Computed values

compound & space group & system & functional & remark & result \\
\hline
L12 Al3Sc Σ5 (310)[001] symmetric tilt boundary with Si replacing Al & - & 0.95 solute atoms per nm² & r²SCAN & - & d_min(Si-Al) 2.48 Å; d_min(Si-Sc) 2.81 Å; expansion normal to the boundary relative to the clean boundary -0.03 Å \\
gas-phase dissociative electron attachment e⁻ + MoO2(acac)2 → MoO(acac)2⁻ + O & - & acac: acetylacetonato & r²SCAN-D4//ωB97X-D3(BJ) & not checked against measurements; a ground state's spin is unsure & 0 K thermochemical limit for the reaction 4.72 eV \\
reaction Ru(Cp)* + O* → Ru(cyclo[CCHCHCHCH])* + OH* on Ru(10-15) & - & - & harmonic transition-state theory on optB88-vdW//rev-vdW-DF2 & the same calculation in rev-vdW-DF2 missed its lab check on barriers; the barrier may be far too high, as the path may not begin at the reactant's lowest pose & log10(kf/s⁻¹) at 200 °C, per site at unit coverages -2.9; log10(kf/s⁻¹) at 300 °C, per site at unit coverages -0.1; log10(kf/s⁻¹) at 400 °C, per site at unit coverages 1.9; log10(k_rev/s⁻¹) at 300 °C, per site at unit coverages 3.5 \\
the gas-phase dissociative electron attachment e⁻ + Sc(MeCp)3 → Sc(MeCp)2 + MeCp⁻ & - & - & r²SCAN-D4//ωB97X-D3(BJ) & not checked against measurements & 0 K thermochemical limit for the reaction 1.37 eV \\
C-doped rutile TiO2 (1 C replacing Ti in 8 formula units) & - & stress-free, space group Cm, the ideal rutile cell's axes a ≤ b & r²SCAN+rVV10 & not checked against measurements & a-axis length 4.606 Å; cell length b 4.666 Å; unit cell parameter c 2.927 Å; cell volume per formula unit 31.45 Å³; maximum deviation from 90° of the angles between lattice vectors 1.1 deg \\
diamond cubic Si & Fd-3m & interstitial Mn, charge +1, spin 2, about C3v symmetry, nucleus: Si with 4 Si at 2.35 to 2.43 Å and 1 Mn at 2.78 Å, 2.78 Å from the atom with the most spin, mean of 3 alike & DD-PBE0 on HSE06 geometries & - & spin-up minus spin-down electron count in the atom's Voronoi cell 0.000 electrons \\
polar orthorhombic (Pca21) HfO2 with In on 6.25% of the cation sites and compensating vacancies on 1.56% of the O sites & - & stress-free, one quasi-random Hf30In2O63 cell, uniform polarization reversal with oxygen crossing the cation planes, through Pbcm & LDA & not checked against measurements & energy barrier for polarization reversal 178.5 meV per formula unit; end-point energy difference of the switching path (final minus initial) at fixed dopant arrangement 12.5 meV per formula unit; spontaneous polarization Ps (half the switched charge along c) 67.8 μC cm⁻² \\
an isolated pair of neutral N and Sr atoms & - & lowest electronic state found, positive if the Sr end is positive & scalar-relativistic r²SCAN & - & dipole at 1 Å internuclear separation 2.55 D; dipole at 1.1 Å internuclear separation 2.92 D; dipole at 1.2 Å internuclear separation 2.87 D; dipole at 1.3 Å internuclear separation 3.37 D; dipole at 1.4 Å internuclear separation 4.06 D; dipole at 1.5 Å internuclear separation 4.91 D \\
ZB Ga0.75Sc0.25N containing 2.08% yttrium (cation basis) & - & stress-free, one quasi-random Ga35Sc12YN48 cell & r²SCAN+rVV10 & - & Q_Bader(Ga), mean 1.62 e; Q_Bader(Sc), mean 1.88 e; Q_Bader(Y), mean 1.95 e; Q_Bader(N), mean -1.70 e \\
a-HfO2 slab with 6.7 surface OH per nm² & - & full inhibitor layer of 2,2,6,6-tetramethyl-3,5-heptanedione (enol) (bound by Hthd + OH* → C11H19O2* + H2O), 1.19 nm² cell, 1.7 molecules per nm² & rev-vdW-DF2//r²SCAN+rVV10 & r2SCAN+rVV10 missed its lab check on layers' densities and losses; one patch of a glass that a learned potential made & mean reaction energy per molecule -0.65 eV; reaction energy for returning the most weakly bound molecule to the layer -0.57 eV \\
low-cristobalite SiO2(101) carrying 4.9 single silanol (≡Si–OH) sites per nm² & - & etch step (*CH2)2(*O)SiF + HF(g) → (*CH2)2SiF2 + *OH (HF breaking the Si-O back bond; CH2 in place of two of the site's O neighbours), 1.63 nm² cell & transition-state theory on HSE06-D3(BJ)//r²SCAN+rVV10 with a CCSD(T) cluster correction & r2SCAN+rVV10 missed its lab check on barriers & log₁₀[r(1 Torr, 25 °C)/s⁻¹] for reaction from the gas phase (r per free site) -20.9; log₁₀[r(1 Torr, 250 °C)/s⁻¹] for reaction from the gas phase (r per free site) -10.9; log₁₀[r(1 Torr, 600 °C)/s⁻¹] for reaction from the gas phase (r per free site) -5.6; log10 of the rate constant in s⁻¹ for passage from the adsorbed state through the TS at 25 °C -20.5; log10 of the rate constant in s⁻¹ for passage from the adsorbed state through the TS at 250 °C -6.5; log10 of the rate constant in s⁻¹ for passage from the adsorbed state through the TS at 600 °C 0.9 \\
diamond (carbon) & - & substitutional Au atom, in its lowest form at each charge & HSE & the spin is unsure; it may have changed its form & change in defect formation energy at +1% strain under uniaxial stress along [110] for charge state -1, most favorable orientation, Fermi level at the VBM -593 meV \\
MoCpN adsorbed on Mo(111) & - & - & rev-vdW-DF2 & - & Bader charge on the adsorbate (net) -1.08 e; adsorbate-induced work function change, one adsorbate per 1.2 nm² -0.36 eV; highest-frequency harmonic mode of the adsorbate 3154 cm-1 \\
amorphous Si40O40N18C10H14 cell representing SiOCN with 11 at.% H & - & reaction Si-N + H2 → Si-H + H-N of one molecule with one Si-N bond, lowest found in a search over such bonds & r²SCAN+rVV10 & barely checked against measurements; the glass is a bond-switching model; probably about 0.2 eV too low, to judge by coupled cluster on molecules & transition state energy ETS (referenced to the free gas and pristine glass) 1.77 eV \\
3-atom tantalum nucleus on the clean AlN(10-10) surface & - & unreacted with the surface & r²SCAN+rVV10 & this method missed its lab check; the flat form isn't level & energy of the heaped or upright form less the flat-lying form 1.86 eV \\
gallium arsenide & F-43m, cubic & ordered B-for-Ga substitution (1 per 8 Ga sites), neutral Ga7BAs8 cell of symmetry F-43m, in tension along [111], other stresses relaxed & r²SCAN & - & E_strain at tensile strain ε = 1% 1.0 meV per atom; E_strain at tensile strain ε = 2.5% 6.1 meV per atom; E_strain at tensile strain ε = 5% 23.3 meV per atom; E_strain at tensile strain ε = 7.5% 50.0 meV per atom; E_strain at tensile strain ε = 8.8% 65.8 meV per atom; E_strain at tensile strain ε = 10% 82.0 meV per atom \\
amorphous In-Ga-O with In:Ga = 1:2 & - & Ga atom (neighbours O at 1.86, 1.89, 2.00, 2.03, 2.08 and 2.24 Å; nearest metal Ga at 2.77 Å; 4.28 Å from the defect) at interstitial H (charge 0; as H on metal; nearest metals Ga at 2.0 Å, Ga at 2.7 Å, Ga at 2.8 Å, Ga at 3.0 Å and Ga at 3.1 Å) & LAK on r²SCAN geometries & a learned potential made the glass; the isotropic part lacks core polarization; this form is never the stable one in HSE06 & Ga-69 isotropic HFCC 17.9 MHz; ⁶⁹Ga hyperfine tensor principal component with the smallest absolute value 16.9 MHz; intermediate-magnitude ⁶⁹Ga A-tensor principal component 16.9 MHz; largest-magnitude principal component of the gallium-69 hyperfine interaction 20.0 MHz \\
initially adsorbate-free Cu(111) slab with F added at an areal density of 4.6 nm⁻² & - & recoil ejection of CuF from the surface, kick along the outward normal to the group CuF as a whole with ligands that it shared with its neighbours, which has 9 Cu-Cu and 2 F-Cu bonds to the surface and whose Cu lies 1.45 Å below the highest atom, 0.66 nm² cell at 0 K, one trajectory after a recoil of 5.387 eV & r²SCAN molecular dynamics & may be off, as the trajectory didn't conserve energy well & atomic-sphere magnetic moment of the CuF group at t = 155.03 fs 0.00 μB \\
bare RuAl(110) & - & Ru atom (bonded to 7 C, and to 2 Al and 2 Ru of the surface) of intact adsorbed Ru(EtCp)2, coverage 1.00 per nm² & r²SCAN on r²SCAN+rVV10 geometries & partly dissociated, with a bond stretched by over 18%; at best metastable, as a reacted form is lower & initial-state Bader charge of Ru (no core hole) -0.10 e; Ru Bader charge (core-hole state, incl. hole charge) -0.31 e; extra electrons in the adsorbate's Bader volumes with the core hole relative to the ground state (overestimate of charge transfer) 0.96 \\
isolated neutral Si–Ar atom pair & - & lowest electronic state found, relative to the separate atoms & scalar-relativistic CCSD(T) & not checked against measurements & V(r = 0.45 Å) 865.9 eV; V(r = 0.5 Å) 642.3 eV; V(r = 0.6 Å) 379.8 eV; V(r = 0.7 Å) 243.9 eV; V(r = 0.8 Å) 166.9 eV; V(r = 0.9 Å) 117.1 eV \\
CHNH* → CNH* + H* on Si-terminated HfSi(210) (b < c < a) & - & - & harmonic transition-state theory on rev-vdW-DF2 & this method missed its lab check on barriers & 200 °C forward rate constant, log10(k/s⁻¹) 6.2; 300 °C forward rate constant, log10(k/s⁻¹) 7.5; 400 °C forward rate constant, log10(k/s⁻¹) 8.5; log10(k_rev/s⁻¹) at 300 °C, per site at unit coverages 9.6 \\
perovskite SrHfO3 with 2 N for O and 1 O vacancy in 8 formula units & - & lowest arrangement found, stress-free, space group P1 & r²SCAN+rVV10 & not checked against measurements & avg. bond distance for Sr 2.711 Å; shortest bond distance involving strontium 2.498 Å; Sr-site ECoN 8.1; max. Sr displacement from ideal site 0.18 Å; avg. bond distance for Hf 2.071 Å; shortest bond distance involving hafnium 1.924 Å \\
antipolar Hf0.5Zr0.5O2 (orthorhombic, Pbca, No. 61) with cation-site occupancies of 6.25% Al and 6.25% Sc and a compensating O-site vacancy fraction of 3.12% & - & stress-free, one quasi-random Hf14Zr14Al2Sc2O62 cell & r²SCAN+rVV10 & - & Q_Bader(Al), mean 2.60 e; Q_Bader(Hf), mean 2.72 e; Q_Bader(Zr), mean 2.68 e; Q_Bader(Sc), mean 2.12 e; Q_Bader(O), mean -1.37 e \\
CF2CCl⁻ formation by electron attachment to gas-phase C2F3Cl with loss of a neutral fluorine atom & - & parent molecule: chlorotrifluoroethylene & CCSD(T)//ωB97X-D3(BJ) & not checked against measurements & 0 K thermochemical limit for the reaction 2.55 eV \\